DFT results

r2SCAN meta-GGA run on ScRhCuAu (No. 47) finished: V/N = 15 A^3/atom
r²SCAN+D3(BJ) run on MgAl2Se4 (No. 121) finished: hole effective mass mh* harmonically averaged over directions = 0.991 m0, total-energy difference E − E_P-42m = 0.03 meV atom⁻¹
DD-r²SCANH run on ScInSe3 (P21/m) finished: calculated energy band gap = 2.4 eV
SCAN run on sphalerite (ZnS), -0.8% (110) biaxial strain finished: calculated energy band gap = 2.7 eV [lab value: ZnS (sphalerite, F-43m): band gap = 3.8 eV (p-type)]
HSE12 run on Sc2O (No. 70) finished: DOS within ~0.4 eV of EF = 0.292 states/eV per atom
HSE06 hybrid DFT run on Rb2Zn2OSe2 (No. 12), -1% uniaxial deformation along [100] finished: calculated direct gap Eg,dir = 3.077 eV
HSE06 hybrid DFT run on ordered Mg0.2Zn0.8S0.6Te0.4 (No. 160) finished: calculated direct gap Eg,dir = 1.273 eV, hole effective mass mh* harmonically averaged over directions = 0.396 m0
DFT-LDA run on Hg3Bi2I2 (No. 2) finished: V/N = 33 A^3/atom
MACE-MPA-0+D3(BJ) (machine-learned potential) run on ordered LiTlS0.5Se1.5 (No. 5) finished: E_form = -0.7 eV per atom
r2SCAN meta-GGA run on VO2(R), uniaxial [110] strain of +2%, laterally clamped finished: avg. NN distance rNN = 1.913 Å, shortest bond length from O to its first coordination sphere = 1.907 Å, longest O bond length in the first coordination shell = 1.977 Å
HSE06 hybrid DFT run on HgSiF6 (No. 148) finished: calculated direct gap Eg,dir = 5.531 eV
GAM run on NiPtAl2 (P4/mmm), -1.6% uniaxial strain along [001] (remark: without LO-TO splitting) finished: highest-frequency Γ mode without LO–TO splitting = 352 cm⁻¹
HSE06 hybrid DFT run on LaCu2BiO2S2 (P4mm) (remark: without LO-TO splitting) finished: highest-frequency Γ mode without LO–TO splitting = 469 cm⁻¹
rMS-RPBEl run on Sc3CSn (Pm-3m) finished: DOS within ~0.4 eV of EF = 0.466 states/eV per atom
HSE06 hybrid DFT run on CaGd2InS (No. 123) (remark: not the ground state; without LO-TO splitting) finished: highest-frequency Γ mode without LO–TO splitting = 415 cm⁻¹
HSE06 hybrid DFT run on Sr2Hf3S8 (C2/m), at 6 GPa finished: calculated direct gap Eg,dir = 2.523 eV